{"formula": "grain-boundary Al in fcc Cu (Σ17 symmetric tilt, (410) plane, [001] axis)", "case": "one segregated atom for every 0.79 nm² of boundary", "xc": "r²SCAN", "remark": "this method missed its lab check", "segregation energy at the preferred site with respect to the substitutional position in bulk Cu (negative = exothermic) [eV]": -0.16}